Simulation summary

crystal & space group & system & method & remark & surface energy per unit area [J m-2] \\
\hline
Tl2Cu2HfSe4 & C2/m & (010) surface, 3.8 Å film & PET-OMAD-S (machine-learned potential) & - & 0.33 \\
RbSrCl2Br(101) surface & P4/mbm & 4.7 Å thin film & PET-MAD-S 1.6 (machine-learned potential) & - & 0.29 \\
InGa2BAs4(11-20) surface & R3m & 9.8 Å thin film & HSE03 & doubtful: it includes the strain energy of another functional's geometry & 0.34 \\
SrPbSe2 & P4/mmm & (110) surface, 9.2 Å film & LDA & doubtful: it includes the strain energy of another functional's geometry & 0.35 \\
ZrAu(001) surface & P4/nmm & 12.6 Å thin film & HSE06 & doubtful: it includes the strain energy of another functional's geometry & 2.33 \\
Bi2Te2Se(100) surface & P21/m & 12.3 Å thin film & LDA & doubtful: it includes the strain energy of another functional's geometry & 0.22 \\
CaBiS2Br(110) surface & C2/m & 7.7 Å thin film & LDA & doubtful: it includes the strain energy of another functional's geometry & 0.49 \\
TiRhSi(100) surface & Pnma & 9.3 Å thin film & HSE06 & doubtful: it includes the strain energy of another functional's geometry & 2.57 \\
RhPt5Pd4(110) surface & P4/mmm & 7.8 Å thin film & HSE06 & doubtful: it includes the strain energy of another functional's geometry & 1.87 \\
ordered Rb0.5K0.5N2(010) surface & C2/m & 4.4 Å thin film & LDA & doubtful: it includes the strain energy of another functional's geometry & 0.38 \\
ZnBr2(110) surface & I-42d & 6.1 Å thin film & r²SCAN & - & 0.23 \\
Ba8Pt3Pd2 & C2/m & (110) surface, 22.9 Å film & HSE06 & doubtful: it includes the strain energy of another functional's geometry & 0.40 \\
InGeTe2(11-20) surface & R-3m & 4.3 Å thin film & PBEsol & - & 0.27 \\
CsGaBiH(11-20) surface & P3m1 & 9.1 Å thin film & AM05 & doubtful: it includes the strain energy of another functional's geometry & 0.30 \\
MgHfIr2 & P4/mmm & (110) surface, 9.1 Å film & PET-MAD-S 1.6 (machine-learned potential) & - & 2.16 \\
Pt2Au(100) surface & I4/mmm & 7.0 Å thin film & PET-MAD-S 1.6 (machine-learned potential) & - & 1.71 \\